DFT results

AuGaSe2 [P3m1]; DFT-PBE; ΔE_f -0.2 eV/atom
HoNdMn7Co10 [R3m]; DFT-PBE; ΔE_f 0.0 eV/atom
InGa2P3 [Cc]; DFT-PBE (remark: doubtful: it includes the strain energy of another functional's geometry); ΔE_f -0.3 eV/atom
In5C3N [P63mc]; PET-OMat-S (machine-learned potential); ΔE_f 0.8 eV/atom